The (001) surface of intermetallic Li2NiOsIr4 (Pmm2) (NSP calculation) was studied in r²SCAN, where its E_surf equals 2.36 J m⁻².
The (10-11) surface of TaWAs2 (P-6m2) was studied in r2SCAN+rVV10, where its E_surf equals 2.01 J m⁻².
Within r²SCAN, the (311) surface of intermetallic MgAg7 (Fm-3m) is found to have an E_surf of 1.05 J m⁻².
The (121) surface of HgGaAlSiAs4 (I-4) was studied in r²SCAN, where its E_surf equals 0.67 J m⁻².
Within r²SCAN, the (001) surface of Y3SiSe2 (Immm) is found to have an E_surf of 0.71 J m⁻².
Within r²SCAN, the (102) surface of Cs5ScWO4(BO3)2 (P21) is found to have an E_surf of 0.23 J m⁻².
The (110) surface of Sb2SiO5 (Cmc21) was studied in r2SCAN+rVV10, where its E_surf equals 0.66 J m⁻².
Within r2SCAN+rVV10, the (110) surface of (C2H6)(CH4)(HCl)2(PBrF2) (P1) (remark: perhaps lowered by a distortion) is found to have an E_surf of 0.08 J m⁻².
The (211) surface of A15 Mo3Ge (Pm-3n) was studied in r²SCAN, where its E_surf equals 2.55 J m⁻².
The (10-11) surface of Sc2Si2Se (P-6m2) was studied in r²SCAN, where its E_surf equals 0.84 J m⁻².
The (010) surface of yttrium molybdenum boride YMoB4 (Pbam) was studied in r2SCAN+rVV10, where its E_surf equals 3.04 J m⁻².
Within r²SCAN, the (01-11) surface of intermetallic Fe7Co2 (P-3m1) is found to have an E_surf of 2.78 J m⁻².
Within r²SCAN, the (310) surface of intermetallic MnCo (Pm-3m) is found to have an E_surf of 2.33 J m⁻².
The (11-1) surface of manganese aluminum germanide MnAlGe (Imm2) was studied in r²SCAN, where its E_surf equals 0.90 J m⁻².
Within r2SCAN+rVV10, the (0001) surface of intermetallic AcZnIn (P63mc) is found to have an E_surf of 1.18 J m⁻².
The (0001) surface of aluminum hafnium sulfide Al2HfS4 (P3m1) was studied in r2SCAN+rVV10, where its E_surf equals 0.13 J m⁻².
The (210) surface of ordered ZnSe0.75S0.25 (P-43m) was studied in r²SCAN, where its E_surf equals 0.77 J m⁻².
The (102) surface of CdZn3Se4 (P21) was studied in r2SCAN+rVV10 (remark: perhaps lowered by a distortion), where its E_surf equals 0.50 J m⁻².
Within PBEsol, the (001) surface of HfCuSi (Pnma) is found to have an E_surf of 2.20 J m⁻².
Within r²SCAN, the (001) surface of HfTaZnGa4Ge (P2) is found to have an E_surf of 1.29 J m⁻².
Within r2SCAN+U, the (10-1) surface of LaFeGe2O7 (P21/c) is found to have an E_surf of 1.02 J m⁻².
The (0001) surface of platinum selenide Pt2Se3 (R-3m) was studied in r2SCAN+rVV10, where its E_surf equals 0.22 J m⁻².
The (101) surface of cesium rubidium titanium oxide Cs2Rb2TiO4 (P-1) was studied in r²SCAN, where its E_surf equals 0.22 J m⁻².
The (210) surface of MgAgGa (Pnma) was studied in r²SCAN, where its E_surf equals 0.74 J m⁻².